First-principles data

Within r²SCAN, an In atom (bonded to 6 O; 3.72 Å from the defect) at an O vacancy holding one H (charge +1; as H on metal; the missing O was bonded to 2 In, 1 Ga and 1 Zn; nearest metals Ga at 1.7 Å, In at 2.2 Å, In at 2.3 Å, Zn at 2.7 Å and Ga at 3.2 Å) in amorphous In-Ga-Zn oxide (In:Ga:Zn = 3:1:1) (remark: not checked against measurements; a learned potential made the glass; includes a lasting rearrangement of the glass; without the cell's charged background, about 0.2 eV higher per unit of positive charge; with the core hole its sign may differ) is found to have a ΔE_B(In 1s, initial state) with respect to the pristine-film In average of -0.33 eV and an initial-state ΔBE(In 1s) vs. the same atom without the defect of -0.06 eV. An In atom (bonded to 5 O; to 6 O without the defect; 3.60 Å from the defect) at interstitial H (charge -1; as a hydroxyl; nearest metals In at 2.4 Å, Zn at 2.5 Å, In at 2.7 Å, In at 2.9 Å and In at 2.9 Å) in amorphous oxide of In and Zn in the atomic ratio 5:1 was studied in r²SCAN (remark: not checked against measurements; a learned potential made the glass; it may ionize in a larger cell; metals trap two of the electrons, and in HSE06 such forms are almost never as stable as charge +1; without the cell's charged background, about 0.2 eV higher per unit of positive charge; with the core hole its sign may differ), where its ΔE_B(In 1s, initial state) with respect to the pristine-film In average equals 0.25 eV and its initial-state ΔBE(In 1s) vs. the same atom without the defect equals -0.18 eV. An In atom (with a share of the trapped electrons; neighbours O at 2.09, 2.17, 2.28 and 2.35 Å; nearest metal In at 2.76 Å; 1.84 Å from the defect) at an O vacancy with one H 2.4 Å away (charge -1; as H on metal; the missing O was bonded to 2 In, 1 Ga and 1 Zn; the metals nearest to the vacant site are In at 1.5 Å, In at 1.8 Å, Zn at 2.6 Å, Ga at 2.9 Å and Zn at 3.7 Å) in In-Ga-Zn oxide (amorphous, 5:1:3 metal atomic ratio) was studied in r²SCAN (remark: not checked against measurements; a learned potential made the glass; it may ionize in a larger cell; metals trap two of the electrons, and in HSE06 such forms are almost never as stable as charge +1; without the cell's charged background, about 0.2 eV higher per unit of positive charge; with the core hole its sign may differ), where its ΔE_B(In 1s, initial state) with respect to the pristine-film In average equals -0.01 eV and its initial-state ΔBE(In 1s) vs. the same atom without the defect equals 0.13 eV. Within r²SCAN, an In atom (bonded to 4 O; to 5 O without the defect; 2.69 Å from the defect) at an O vacancy holding one H (charge +1; as H on metal; the missing O was bonded to 2 In, 1 Ga and 1 Zn; nearest metals Ga at 1.9 Å, In at 2.3 Å, Zn at 2.5 Å, In at 2.7 Å and In at 3.9 Å) in In-Ga-Zn oxide (amorphous, 4:1:1 metal atomic ratio) (remark: not checked against measurements; a learned potential made the glass; without the cell's charged background, about 0.2 eV higher per unit of positive charge; with the core hole its sign may differ) is found to have a ΔE_B(In 1s, initial state) with respect to the pristine-film In average of 0.62 eV and an initial-state ΔBE(In 1s) vs. the same atom without the defect of 0.26 eV.